Ge (germanium), Si_Ge–Si_Ge center, at the measured lattice, charge 0, atom: Si with 1 Si at 2.37 Å and 3 Ge at 2.41 Å, part of the defect; DFT (r2SCAN); Si Bader charge q (ground state) 0.28 e
cubic yttria (Ia-3, cubic), Fe_Y, charge +1, spin 2, on the Y site with 6 O at a mean 2.28 Å, about Ci symmetry, nucleus: O with 1 Fe at 1.94 Å and 3 Y at 2.37 to 2.43 Å, 1.94 Å from the atom with the most spin, mean of 2 alike; hybrid DFT (HSE06); ¹⁷O A_iso -4.33 MHz; anisotropic part b of the ¹⁷O hyperfine interaction (A∥ = a_iso + 2b) 3.79 MHz; ¹⁷O quadrupole coupling constant -5.73 MHz; η_EFG 0.12; site spin magnetisation (Voronoi-cell integration) -0.003 electrons; site-projected net spin of s character (PAW sphere) 0.002 electrons
CHCCHO on the (100) surface of rhodium; detailed balance with unit sticking on optB88-vdW//rev-vdW-DF2 (remark: the same calculation in rev-vdW-DF2 missed its lab check on binding energies); log10 of the desorption rate constant in s⁻¹ at 200 °C -21.5; log10 of the desorption rate constant in s⁻¹ at 300 °C -14.3; log10 of the desorption rate constant in s⁻¹ at 400 °C -9.4
TiAlN2 (I41/amd), V migration by the interstitial mechanism, an ordered alloy; RPBE on r²SCAN geometries (remark: not checked against measurements; a lower, disordered structure isn't counted); energy barrier for migration parallel to [001] 0.66 eV; migration barrier in all three dimensions 0.80 eV; solution energy at the highest saddle point, relative to bulk V 8.43 eV
adsorbed 3-atom Ni cluster on hydroxylated monoclinic-phase HfO2(-111) carrying 2.3 terminal and 2.3 bridging OH per nm², lowest-energy isomer identified, without surface reaction; r²SCAN+rVV10 (remark: this method missed its lab check; rests on an intact structure that is metastable against reacting with the surface); energy released per atom when isolated adatoms aggregate into the cluster (positive if exothermic) 0.22 eV; dissociation energy for loss of one atom as an isolated adatom 0.56 eV; per-atom energy with the bulk metal as zero 1.87 eV; cohesive energy per atom of the adsorbed cluster, including its bonding to the surface, vs. free atoms (positive = bound) 2.97 eV
nitrogen incorporated in place of oxygen in the amorphous InGaZnO4 network, O site, pre-substitution d(O–Ga) = 1.92 Å, d(O–Zn) = 2.00 Å, d(O–Ga) = 2.11 Å, d(O–In) = 2.25 Å; DFT (r2SCAN) (remark: a learned potential made the glass; not checked against measurements, and a related check on crystals missed; one site in one model; includes a lasting rearrangement of the glass); O vacancy filling energy relative to ½N2 (q = 0 empty, q = -1 filled, E_F at the CBM, negative if exothermic) -0.49 eV; O vacancy filling energy relative to ½N2 (q = +2 empty, q = -1 filled, E_F at the CBM, negative if exothermic) 0.32 eV
amorphous In-Ga-Zn-O (In:Ga:Zn = 1:2:1), O atom (bonded to 2 In, 1 Ga and 1 Zn; to 1 In, 1 Ga and 1 Zn without the defect; 3.73 Å from the defect) at interstitial H (charge -1; as a hydroxyl; nearest metals In at 2.5 Å, Zn at 2.6 Å, In at 2.7 Å, In at 2.7 Å and Zn at 2.8 Å); DFT (r2SCAN) (remark: such values missed their lab check; a learned potential made the glass; it may ionize in a larger cell; metals trap two of the electrons, and in HSE06 such forms are almost never as stable as charge +1; includes a lasting rearrangement of the glass); oxygen-17 quadrupolar coupling C_Q 3.57 MHz; quadrupolar asymmetry 0.83
Ga/V co-doped tetragonal ZrO2 (P42/nmc) with 9.38% Ga and 9.38% V on the cation sites, cell and ions relaxed to zero stress, single Zr26Ga3V3O64 SQS cell; r²SCAN+rVV10 (remark: the tetragonal cell is distorted, and is tetragonal only on average); ECN of O 2.8; average bond distance of O to its bonded neighbors 2.049 Å
fluorinated ZnO(10-10) surface of wurtzite, 11.9 F per nm², Cl atom (bonded to 2 Zn of the surface) of reacted SiCl4 (split into Cl3Si (on O) and Cl (on Zn)), θ = 0.75 nm⁻²; PBEsol ΔSCF on r²SCAN+rVV10 geometries (remark: its lab check passed, but had no case like this; the surface is metastable, as it has a lower form; other products may be lower); binding energy E_b of the chlorine 2p3/2 level with respect to the vacuum level of the surface without adsorbates (calibrated to one measured line) 205.50 eV
amorphous In-Ga-Zn-O (In:Ga:Zn = 1:3:2), Ga atom (bonded to 5 O; 3.85 Å from the defect) at interstitial H (charge -1; as H on metal; nearest metals Zn at 1.8 Å, In at 2.0 Å, Zn at 2.6 Å, Ga at 2.8 Å and Ga at 2.9 Å); LAK on r²SCAN geometries (remark: such values missed their lab check; a learned potential made the glass; usually not the lowest form at this charge); ⁷¹Ga quadrupolar coupling constant C_Q 4.4 MHz
α-cristobalite SiO2(101) with a single-silanol density of 4.9 nm⁻², band of the Zr-N stretch of N bonded to two C and Zr (mixed with the rock of CH3 bonded to N; one mode per cell) at the reacting site after the step Hf-O-H* + Zr(NMe2)4 → Hf-O-Zr(NMe2)3* + HNMe2 (earlier: HfCl4 binds at O-H and loses Cl as HCl, then H2O replaces the grafted group's Cl with OH, releasing HCl (three times)), 1.6 nm² surface cell; r²SCAN+rVV10 (remark: the product may have lower forms); ⟨d⟩ of the stretching bonds 2.050 Å; Cartesian interatomic force constant along the bond 16.2 eV/Å²; participation of the named motion in the band 37 %
Si (silicon), C_Si–Cl_i center, M_tot = 0 μ_B at q = +1, M_tot = 1 μ_B at q = 0; hybrid DFT (HSE06) (remark: such energies were too low in their lab check); vertical photoionisation energy for electron release from charge state 0 0.41 eV; vertical emission energy for radiative capture of a hole by the defect in charge state 0 0.73 eV
reaction Ti(cyclo[CCHCHCHCH])* → Ti* + cyclo[CCHCHCHCH]* on Si/Ti-terminated C54-TiSi2(131) (axes a < b < c); RPBE//rev-vdW-DF2 (remark: this method puts whole depositions too far uphill); ΔE_rxn (species adsorbed separately) 0.55 eV
CH3CH(CH2)CH3* → CH3C(CH2)CH3* + H* on the Al-terminated NiAl(100) surface; harmonic transition-state theory on r²SCAN+rVV10//rev-vdW-DF2 (remark: the same calculation in rev-vdW-DF2 missed its lab check on barriers; the barrier may be too low, as DFT didn't follow the whole path); log10 of the forward rate constant in s⁻¹ at 200 °C 5.7; log10 of the forward rate constant in s⁻¹ at 300 °C 7.0; log10 of the forward rate constant in s⁻¹ at 400 °C 7.9; log10 of the reverse reaction rate per site in s⁻¹ at unit coverages and 300 °C 3.8
a-InGaO (In:Ga = 1:1), O atom (bonded to 4 In at 2.11 to 2.37 Å), quenched, defect-free, sample ID 6; DFT (r2SCAN) (remark: such values missed their lab check; a learned potential made the glass); oxygen-17 quadrupolar coupling C_Q -2.03 MHz; quadrupolar asymmetry 0.20
amorphous In-Ga-Zn-O (In:Ga:Zn = 2:2:1), O atom (neighbours Zn at 2.06 Å (which has 4 O), In at 2.13 Å (5 O), In at 2.13 Å (5 O), In at 2.19 Å (6 O)), melt-quench model no. 5, without defects, 1 eV smearing, energy calibration from the experimental ZnO peak position; r²SCAN with a full core hole (remark: not checked against measurements; a learned potential made the glass); O K-edge absorption cross section at the 1st of 2 peaks 1.17 Mb; O K-edge XANES peak height (absolute cross section, 2nd of 2 peaks) 0.85 Mb
anatase titania (I41/amd, tetragonal), N_O, total magnetic moment 1 μB for q = +2 and 0 μB for q = +1, metastable configuration at q = +2; DD-r²SCAN (remark: one charge is never the lowest (negative U); the host also self-traps holes; such barriers missed their lab check, and real ones can be far lower); Marcus barrier for hole capture in charge state +1 0.32 eV
wurtzite AlN (P63mc), Pd on Al's site, charge +2, spin 1/2, about Cs symmetry, nucleus: N with 3 Al at 1.94 to 1.96 Å and 1 Pd at 1.96 Å, 1.96 Å from the atom with the most spin; hybrid DFT (HSE06); PAW-sphere p spin population of the atom 0.028 electrons
gaseous Zr(CH3CH(CH3)O)Cl3; ωB97X-D3(BJ); μ_tot 4.06 D
NiCp(NO) adsorbed on Si-terminated NiSi2(111) precovered with 15.6 Ni per nm², supercell area of 1.15 nm²; rev-vdW-DF2 (remark: this method missed its lab check on clean surfaces; it binds differently on the clean surface); adsorption energy difference from the bare surface (positive if weaker) -1.04 eV
gas-phase protonolysis Ni(acac)2 + HI → Ni(acac)I + Hacac, Hacac: acetylacetone (enol), acac: acetylacetonate; PW6B95-D3(BJ)//ωB97X-D3(BJ) (remark: the same calculation in ωB97M-V missed its lab check on transition metals' reaction enthalpies; a ground state's spin is unsure); heat of reaction ΔH at 298 K 5.9 kJ mol⁻¹
sapphire (aluminum oxide), In_Al, M_tot = 0 μ_B at q = 0, M_tot = 1 μ_B at q = -1; DFT (r2SCAN) (remark: one charge is never the lowest (negative U)); ΔQ in the one-dimensional configuration coordinate diagram (0/-1) 2.62 amu^½ Å; peak atomic displacement for the 0/-1 charge-state pair 0.20 Å
gaseous CrOCl4, name: tetrachlorooxochromium; G0W0@ωB97X-D3(BJ)//ωB97X-D3(BJ) (remark: not checked against measurements; spin-contaminated); binding energy of the occupied level numbered 19 from the HOMO, degenerate sets counted once 15.6 eV; binding energy of the occupied level numbered 20 from the HOMO, degenerate sets counted once 15.6 eV; binding energy of the occupied level numbered 21 from the HOMO, degenerate sets counted once 15.9 eV; binding energy of the occupied level numbered 22 from the HOMO, degenerate sets counted once 15.9 eV; binding energy of the occupied level numbered 23 from the HOMO, degenerate sets counted once 24.7 eV; binding energy of the occupied level numbered 24 from the HOMO, degenerate sets counted once 25.0 eV
Mo(110) with 0.5 ML O in threefold hollows, (2×1), band of the symmetric Mo-N stretch of NH2 bonded to two Mo (one mode per cell) at the reacting site after the step NH3 → NH2* + H* (NH3 dissociates at a bond to H), 1.1 nm² surface cell; rev-vdW-DF2 (remark: the product may have lower forms); ⟨d⟩ of the stretching bonds 2.168 Å
InGaAs2, recoiling In atom, CuAu-ordered zinc blende structure, bonded to 4 As, 144-atom cell at 0 K, kicked along [0.59 -0.24 1], 47° from pointing at a bonded neighbour, on a line that passes 1.1 Å from the As atom 4.7 Å ahead, one trajectory after a recoil of 13.1 eV; PBEsol on r²SCAN geometries (remark: not checked against measurements); stored energy of the relaxed damage 3.32 eV
bare monoclinic ZrO2(-111), Cl atom (in Cl3Si; bonded to Si) of the adsorbed product of the step SiCl3* → SiCl2* + Cl* (earlier: Si2Cl6 dissociates at its bond to SiCl3; SiCl3 = trichlorosilyl), coverage 0.75 per nm²; PBEsol ΔSCF on r²SCAN+rVV10 geometries (remark: not checked against measurements; the product may have lower forms); Cl 2p3/2 BE shift (reference: Cl attached to Si in Si2Cl6 vapor) -2.57 eV
near-interface Hf-O bond (regular, non-defective) in the HfO2/GaAs(110) stack, 1.8 Å into the amorphous HfO2 from interface 1, the upper (110) face of GaAs against HfO2, total charge 0, reaction: Hf-O + H2 → Hf-H + H-O; r²SCAN + harmonic transition-state theory (remark: one path at one site in one model; the products have a lower arrangement; only H's modes are counted; no tunnelling; not checked against measurements); reverse H/D kinetic isotope effect at 125 °C 3.8; reverse H/D kinetic isotope effect at 400 °C 2.4
the gas-phase dissociative electron attachment e⁻ + MgCl(NiPr2) → Mg(NiPr2)⁻ + Cl; ωB97M-V//ωB97X-D3(BJ) (remark: not checked against measurements); thermochemical threshold E_th(0 K) 3.97 eV
pristine (001) facet of monoclinic-phase WO3, ordered monolayer of the carboxylic acid C12H25NO2 (R-COOH → RCOO* + H*, R = 11-aminoundecyl, H* on a surface anion), 1.84 molecules/nm², 1 per cell; BEEF-vdW on rev-vdW-DF2 geometries (remark: this kind of calculation missed its lab check; such changes were mostly too negative; protons moved, so the layer isn't quite the equation's product); work function shift ΔΦ on coating (vacuum-level step, excluding band bending) -0.92 eV
ZrSi2 (zirconium disilicide) (Cmcm, orthorhombic), freestanding NW (wire axis ∥ [100], D = 0.42 nm), 3-atom ZrSi2 repeat unit; PBEsol on rescaled r²SCAN geometries (remark: another spin state competes); maximum atomic magnetic moment 0.70 μ_B; lowest site magnetic moment (largest moment taken as positive) 0.00 μ_B; net magnetic moment per 3-atom cell (sum of atomic moments) 0.71 μ_B
additional O atom in a-TaC, one cell, deepest site, neighbors: Ta (2.02 Å), Ta (2.02 Å), Ta (2.06 Å), ZPE excluded; DFT (r2SCAN) (remark: not checked against measurements; a site's energy may be too low, if the glass itself settled; a most stable site has a host atom moved to another place, and a lower one may have been missed; a learned potential made the glass); lowest site solution energy per atom referenced to gaseous O2 in its triplet state -3.89 eV
InP (indium(III) phosphide) (F-43m, cubic), titanium on the indium sublattice at the P-core 90° Shockley partial dislocation, Burgers vector 1/6⟨112⟩, line along ⟨110⟩, glide plane (111), core structure: glide set, with the double-period reconstruction, one defect per 16.7 Å of line; DFT (r2SCAN) (remark: not checked against measurements); charge transition level ε(+1/0) at the dislocation core, relative to the bulk VBM 0.58 eV; charge transition level ε(0/-1) at the dislocation core, relative to the bulk VBM 0.79 eV; (+1/0) transition level above the bulk valence band maximum for the defect in bulk material 0.66 eV